Computed values

- indium zinc oxide (amorphous, 1 In per 2 Zn), Zn atom (bonded to 4 O; 3.99 Å from the defect) at interstitial H (charge -1; as H on metal; nearest metals Zn at 1.7 Å, Zn at 2.0 Å, In at 2.0 Å, In at 2.8 Å and Zn at 3.3 Å): r²SCAN (remark: such values missed their lab check; a learned potential made the glass; it may ionize in a larger cell; usually not the lowest form at this charge; the sign means little, as η is near 1) ⁶⁷Zn quadrupolar coupling constant C_Q 19.4 MHz, asymmetry parameter η of the electric field gradient tensor 0.97
- gallium zinc oxide (amorphous, 1 Ga per 5 Zn), Zn atom (bonded to 5 O; 3.99 Å from the defect) at an O vacancy holding one H (charge +1; as H on metal; the missing O was bonded to 1 Ga and 2 Zn; nearest metals Zn at 1.7 Å, Zn at 1.9 Å, Ga at 2.4 Å, Zn at 2.8 Å and Zn at 2.8 Å): LAK on r²SCAN geometries (remark: such values missed their lab check; a learned potential made the glass) ⁶⁷Zn quadrupolar coupling constant C_Q -23.1 MHz
- indium zinc oxide (amorphous, 1 In per 5 Zn), Zn atom (bonded to 4 O; 1.93 Å from the defect) at an O vacancy (charge +2; the missing O was bonded to 1 In and 3 Zn; nearest metals Zn at 1.7 Å, Zn at 1.9 Å, Zn at 2.5 Å, In at 2.7 Å and Zn at 3.3 Å): r²SCAN (remark: such values missed their lab check; a learned potential made the glass; includes a lasting rearrangement of the glass) ⁶⁷Zn quadrupolar coupling constant C_Q 18.0 MHz, asymmetry parameter η of the electric field gradient tensor 0.77
- indium zinc oxide (amorphous, 1 In per 3 Zn), Zn atom (bonded to 4 O; 2.50 Å from the defect) at an O vacancy (charge +2; the missing O was bonded to 1 In and 2 Zn; nearest metals Zn at 2.2 Å, In at 2.2 Å, Zn at 2.2 Å, Zn at 2.5 Å and Zn at 2.8 Å): r²SCAN (remark: such values missed their lab check; a learned potential made the glass) ⁶⁷Zn quadrupolar coupling constant C_Q 17.2 MHz, asymmetry parameter η of the electric field gradient tensor 0.39
- amorphous InGaZnO_x (In/Ga/Zn molar ratio 1/1/4), Zn atom (neighbours O at 1.85, 1.86 and 2.01 Å; nearest metal Zn at 2.86 Å; 2.15 Å from the defect) at an O vacancy (charge +2; the missing O was bonded to 1 In and 3 Zn; nearest metals Zn at 1.8 Å, Zn at 2.0 Å, Zn at 2.2 Å, In at 2.4 Å and Ga at 3.5 Å): HSE06 on r²SCAN geometries (remark: such values missed their lab check; a learned potential made the glass; the sign means little, as η is near 1) ⁶⁷Zn quadrupolar coupling constant C_Q 45.9 MHz, asymmetry parameter η of the electric field gradient tensor 0.99
- amorphous InGaZnO_x (In/Ga/Zn molar ratio 2/1/3), Zn atom (bonded to 4 O; 3.24 Å from the defect) at interstitial H (charge -1; as a hydroxyl; nearest metals Ga at 2.3 Å, Zn at 2.6 Å, Ga at 2.6 Å, In at 2.8 Å and In at 2.8 Å): r²SCAN (remark: such values missed their lab check; a learned potential made the glass; metals trap two of the electrons, and in HSE06 such forms are almost never as stable as charge +1; includes a lasting rearrangement of the glass; the sign means little, as η is near 1) ⁶⁷Zn quadrupolar coupling constant C_Q 18.7 MHz, asymmetry parameter η of the electric field gradient tensor 0.92
- amorphous Ga-Zn oxide (Ga:Zn = 1:1), Zn atom (bonded to 4 O; to 5 O without the defect; 2.70 Å from the defect) at an O vacancy (charge +2; the missing O was bonded to 1 Ga and 3 Zn; nearest metals Ga at 2.2 Å, Zn at 2.7 Å, Zn at 2.8 Å, Zn at 2.8 Å and Zn at 3.1 Å): LAK on r²SCAN geometries (remark: such values missed their lab check; a learned potential made the glass; includes a lasting rearrangement of the glass) ⁶⁷Zn quadrupolar coupling constant C_Q -17.1 MHz